First-principles data

Calculations on the (010) surface of Ba2CN2I2 (C2/m) (9.5 Å film) with DFT-HSE06 yield a computed lowest direct bandgap of 4.142 eV.